amorphous InGaZnO_x (In/Ga/Zn molar ratio 5/1/3), O atom (bonded to 3 In and 1 Zn; 3.62 Å from the defect) at interstitial H (charge +1; as a hydroxyl; nearest metals Zn at 2.4 Å, In at 2.7 Å, In at 2.9 Å, In at 2.9 Å and In at 2.9 Å)
functional: HSE06 on r2SCAN geometries
remark: such values missed their lab check; a learned potential made the glass; includes a lasting rearrangement of the glass
NQCC C_Q for ¹⁷O: 3.02 MHz

amorphous In-Ga-Zn oxide (In:Ga:Zn = 5:1:6), O atom (bonded to 3 In; to 4 In without the defect; 3.26 Å from the defect) at an O vacancy (charge 0; the missing O was bonded to 3 In; nearest metals In at 1.3 Å, In at 2.2 Å, In at 3.0 Å, Zn at 3.3 Å and In at 3.3 Å)
functional: HSE06 on r2SCAN geometries
remark: such values missed their lab check; a learned potential made the glass; includes a lasting rearrangement of the glass
NQCC C_Q for ¹⁷O: 5.96 MHz

amorphous InGaZnO4 (cooled at 3 K/ps), O atom (bonded to 1 In, 1 Ga and 1 Zn; 3.61 Å from the defect) at an O vacancy holding one H (charge +1; as H on metal; the missing O was bonded to 3 In and 1 Zn; nearest metals Zn at 2.0 Å, In at 2.0 Å, In at 2.7 Å, In at 3.1 Å and Ga at 3.3 Å)
functional: r²SCAN
remark: such values missed their lab check; a learned potential made the glass
NQCC C_Q for ¹⁷O: 5.38 MHz
η_Q: 0.70

amorphous InGaZnO_x (In/Ga/Zn molar ratio 1/1/2), O atom (bonded to 1 In, 1 Ga and 2 Zn; to 1 In, 1 Ga and 1 Zn without the defect; 3.55 Å from the defect) at interstitial H (charge -1; as H on metal; nearest metals Zn at 1.7 Å, Ga at 1.7 Å, Zn at 2.9 Å, Zn at 3.0 Å and In at 3.3 Å)
functional: r²SCAN
remark: such values missed their lab check; a learned potential made the glass; usually not the lowest form at this charge; includes a lasting rearrangement of the glass
NQCC C_Q for ¹⁷O: 2.56 MHz
η_Q: 0.86

amorphous gallium zinc oxide with an atomic Ga:Zn ratio of 5:1, O atom (bonded to 2 Ga and 1 Zn; 3.02 Å from the defect) at an O vacancy (charge 0; the missing O was bonded to 3 Ga; nearest metals Ga at 1.5 Å, Ga at 1.6 Å, Ga at 2.2 Å, Ga at 3.4 Å and Ga at 3.7 Å)
functional: HSE06 on r2SCAN geometries
remark: such values missed their lab check; a learned potential made the glass
NQCC C_Q for ¹⁷O: 4.61 MHz

amorphous gallium zinc oxide with an atomic Ga:Zn ratio of 2:1, O atom (bonded to 2 Ga and 1 Zn; 3.06 Å from the defect) at interstitial H (charge -1; as a hydroxyl; nearest metals Zn at 2.6 Å, Zn at 2.6 Å, Zn at 2.6 Å, Zn at 2.7 Å and Zn at 2.7 Å)
functional: LAK on r2SCAN geometries
remark: such values missed their lab check; a learned potential made the glass; metals trap two of the electrons, and in HSE06 such forms are almost never as stable as charge +1; includes a lasting rearrangement of the glass; the sign means little, as η is near 1
NQCC C_Q for ¹⁷O: 4.83 MHz

amorphous In-Ga oxide (In:Ga = 1:1), O atom (bonded to 2 In and 1 Ga; 3.91 Å from the defect) at interstitial H (charge -1; as a hydroxyl; nearest metals Ga at 2.3 Å, In at 2.5 Å, In at 2.8 Å, In at 3.1 Å and In at 3.4 Å)
functional: HSE06 on r2SCAN geometries
remark: such values missed their lab check; a learned potential made the glass; metals trap two of the electrons, and in HSE06 such forms are almost never as stable as charge +1; includes a lasting rearrangement of the glass
NQCC C_Q for ¹⁷O: 3.23 MHz

amorphous InGaZnO_x (In/Ga/Zn molar ratio 2/1/1), O atom (neighbours Ga at 1.82 Å (which has 4 O), In at 2.12 Å (6 O), Zn at 2.14 Å (5 O); 3.02 Å from the defect) at an O vacancy holding one H (charge +1; as H on metal; the missing O was bonded to 2 In and 1 Ga; nearest metals In at 2.1 Å, In at 2.1 Å, Ga at 2.8 Å, Zn at 3.7 Å and Ga at 3.9 Å)
functional: LAK on r2SCAN geometries
remark: such values missed their lab check; a learned potential made the glass; includes a lasting rearrangement of the glass
NQCC C_Q for ¹⁷O: -4.16 MHz
η_Q: 0.56

amorphous indium zinc oxide with an atomic In:Zn ratio of 5:1, O atom (bonded to 3 In and 1 Zn; 3.83 Å from the defect) at an O vacancy holding two H (charge +2; as one H on metal and a hydroxyl; the missing O was bonded to 4 In and 1 Zn; nearest metals Zn at 2.0 Å, In at 2.3 Å, In at 2.6 Å, In at 2.7 Å and In at 2.8 Å)
functional: r²SCAN
remark: such values missed their lab check; a learned potential made the glass
NQCC C_Q for ¹⁷O: 1.54 MHz
η_Q: 0.79

amorphous In2O3, O atom (bonded to 4 In; 3.99 Å from the defect) at an O vacancy (charge 0; the missing O was bonded to 3 In; nearest metals In at 1.5 Å, In at 1.8 Å, In at 3.0 Å, In at 3.6 Å and In at 3.7 Å)
functional: HSE06 on r2SCAN geometries
remark: such values missed their lab check; a learned potential made the glass
NQCC C_Q for ¹⁷O: -3.28 MHz

amorphous InGaZnO_x (In/Ga/Zn molar ratio 1/4/1), O atom (bonded to 1 Ga and 3 Zn at 1.89 to 2.12 Å), pristine structure from quench run 1
functional: r2SCAN with semicore states
remark: such values missed their lab check; a learned potential made the glass
NQCC C_Q for ¹⁷O: -1.88 MHz

amorphous InGaZnO_x (In/Ga/Zn molar ratio 2/2/1), O atom (bonded to 2 In and 1 Ga; 3.49 Å from the defect) at interstitial H (charge -1; as H on metal; nearest metals In at 1.7 Å, In at 3.1 Å, In at 3.2 Å, Ga at 3.4 Å and Ga at 3.5 Å)
functional: LAK on r2SCAN geometries
remark: such values missed their lab check; a learned potential made the glass; usually not the lowest form at this charge; includes a lasting rearrangement of the glass
NQCC C_Q for ¹⁷O: 5.09 MHz

amorphous InGaZnO_x (In/Ga/Zn molar ratio 10/1/1), O atom (bonded to 3 In; to 4 In without the defect; 3.34 Å from the defect) at interstitial H (charge -1; as H on metal; nearest metals In at 1.8 Å, In at 1.8 Å, In at 3.2 Å, In at 3.3 Å and In at 3.5 Å)
functional: r²SCAN
remark: such values missed their lab check; a learned potential made the glass; usually not the lowest form at this charge; includes a lasting rearrangement of the glass
NQCC C_Q for ¹⁷O: 3.50 MHz
η_Q: 0.76

amorphous form of Ga2O3, O atom (bonded to 3 Ga; 2.55 Å from the defect) at an O vacancy holding one H (charge -1; as H on metal; the missing O was bonded to 3 Ga; nearest metals Ga at 1.5 Å, Ga at 1.7 Å, Ga at 2.2 Å, Ga at 2.9 Å and Ga at 3.4 Å)
functional: r²SCAN
remark: such values missed their lab check; a learned potential made the glass; metals trap two of the electrons, and in HSE06 such forms are almost never as stable as charge +1; includes a lasting rearrangement of the glass
NQCC C_Q for ¹⁷O: 6.18 MHz
η_Q: 0.37

amorphous InGaZnO_x (In/Ga/Zn molar ratio 1/2/1), O atom (bonded to 2 Ga and 2 Zn; to 1 Ga and 3 Zn without the defect; 3.84 Å from the defect) at interstitial H (charge +1; as a hydroxyl; nearest metals Zn at 2.3 Å, Ga at 2.5 Å, In at 2.7 Å, Zn at 2.8 Å and Ga at 3.0 Å)
functional: HSE06 on r2SCAN geometries
remark: such values missed their lab check; a learned potential made the glass; includes a lasting rearrangement of the glass; the sign means little, as η is near 1
NQCC C_Q for ¹⁷O: 2.41 MHz

amorphous indium gallium oxide with an atomic In:Ga ratio of 1:2, O atom (bonded to 1 In and 2 Ga; 3.02 Å from the defect) at interstitial H (charge -1; as H on metal; nearest metals Ga at 1.5 Å, Ga at 2.2 Å, Ga at 2.8 Å, Ga at 3.1 Å and Ga at 3.7 Å)
functional: HSE06 on r2SCAN geometries
remark: such values missed their lab check; a learned potential made the glass; usually not the lowest form at this charge; includes a lasting rearrangement of the glass
NQCC C_Q for ¹⁷O: 4.02 MHz